Simulation summary

Within HSE06 hybrid DFT, fourfold vacancy beside Ti in HfO2 at Δμ(O) = −4 eV (remark: Fermi level 2 eV below the conduction edge) is found to have an E_form of 2.34 eV.